Calculated properties

According to PET-OMat-S (machine-learned potential), the hafnium zirconium nitride HfZr₂N [C2] has a bulk modulus of 140 GPa. According to PBEsol, the Sc-Ta-Ag compound ScTa₃Ag₄ [I4mm] has a bulk modulus of 152 GPa. At the PET-OMat-S (machine-learned potential) level, the Rh-Au-Zn compound RhAu₂Zn₄ [I4/mmm] shows a bulk modulus of 114 GPa. At the HISS+SOC level, TiNi2 [Fd-3m] shows a bulk modulus of 214 GPa. According to PBEsol, MgPd5As [P4/mmm] has a bulk modulus of 158 GPa. At the PET-MAD-S 1.6+D3(BJ) (machine-learned potential) level, ordered FrCs₀.₅K₁.₅I₃ [C2/m] shows a bulk modulus of 10 GPa. At the PET-OMAD-S (machine-learned potential) level, ordered Al₀.₂₅In₀.₇₅P [Cm] shows a bulk modulus of 69 GPa. According to SevenNet-0+D3(BJ) (machine-learned potential), the cesium rubidium lithium chloride CsRbLi₄Cl₆ [C2/m] has a bulk modulus of 28 GPa. At the PBEsol level, O₁₂SbSn₂Ta₃ [P1] shows a bulk modulus of 112 GPa. At the MACE-MPA-0 (machine-learned potential) level, the Ba-Mg-Au compound BaMg₂Au [R3m] shows a bulk modulus of 28 GPa. At the PBEsol level, BBaO₃PSr₂ [P6₃mc] shows a bulk modulus of 54 GPa. According to PET-OMat-S (machine-learned potential), FeNi3B2 [Fmm2] (remark: not the ground state) has a bulk modulus of 245 GPa.